PET-OMat-S (machine-learned potential) run on tetragonal ZrMnPt2 (I-4m2, #119) (remark: without LO-TO splitting) finished: highest zone-center phonon = 226 cm⁻¹
HSE06 run on monoclinic MoAl4 (Cm, #8), Pt dopant on an Al site (site 4 of 7), 1 in 24 finished: substitution energy = -0.98 eV
r2SCAN run on tetragonal Pd12In3Sn (P4/mmm, #123), Ga dopant on an In site (site 1 of 2), 1 in 6 finished: substitution energy = 0.19 eV
PBEsol run on tetragonal Ta4NbC4 (I4/m, #87) finished: density of states within about 0.2 eV of the Fermi level = 0.342 states/eV per atom, shear modulus (Hill average) = 185.7 GPa, Young's modulus (Hill average) = 458.6 GPa, elastic constant C11 = 569.9 GPa, elastic constant C12 = 167.0 GPa, elastic constant C13 = 115.7 GPa
LAK run on Ge2SeTe (Cm), (010) surface, 10.1 Å film (remark: doubtful: it includes the strain energy of another functional's geometry) finished: surface energy = 0.26 J/m²
HSE06+D3(BJ) run on trigonal Bi5SbS4Te5 (P3m1, #156) finished: computed widest gap near the Fermi level = 0.452 eV, computed gap between filled and empty levels = 0.452 eV
PBEsol run on (11-20) trigonal La2Pt2SbP surface (P3m1, #156), 4.4 Å film finished: ionization energy = 3.37 eV
PBEsol run on rhombohedral LiFeO3 (R-3, #148) finished: largest spin moment on one atom = 2.100 μB
vdW-DF-cx run on (010) monoclinic Cs2OsO2F4 surface (C2/m, #12), 6.3 Å film (remark: doubtful: it includes the strain energy of another functional's geometry) finished: surface energy = 0.41 J/m²
BEEF-vdW run on cubic Nb6RuAu (Pm-3, #200), neutral Au antisite on the Ru site, 32-atom cell finished: density of states within about 0.4 eV of the Fermi level = 0.944 states/eV per atom
PBEsol run on tetragonal CsAgCl3 (I4/mmm, #139), Ba dopant on a Cs site, 1 in 6 finished: substitution energy = -2.92 eV
vdW-DF2 run on (100) tetragonal NbSn2 surface (I4/mmm, #139), 9.1 Å film finished: computed band gap = 0.00 eV; vs experiment: bulk NbSn2 (Fddd): band gap 0 eV (a metal, no gap)